Computed values

- Fe3Zn (space group P63/mmc): PBEsol magnetic moment 1.38 μB/atom
- LiBa3RuIrO9 (space group P6_3mc, hexagonal): HSE06 magnetic moment 0.00 μB/atom
- inverse spinel nickel manganite (space group P4_122, tetragonal): r2SCAN+U magnetic moment 0.86 μB/atom [lab value: NiMn2O4 (Fd-3m): saturation moment per atom = 0.0943 μB (cation distribution parameter y = 0.80)]
- Ba3CS (space group Pnma, orthorhombic): r2SCAN magnetic moment 0.00 μB/atom
- AgCuFeCrO4 (space group P2/c, monoclinic): r2SCAN+U (remark: the magnetic order is undecided) magnetic moment 0.25 μB/atom
- Sr4CaFe5O15 (space group P4/m): r2SCAN magnetic moment 0.77 μB/atom
- La2PdGe2 (space group I4_1/amd, tetragonal): PBEsol magnetic moment 0.00 μB/atom
- CuCoB2O5 (space group P42/mcm): r2SCAN+U magnetic moment 0.22 μB/atom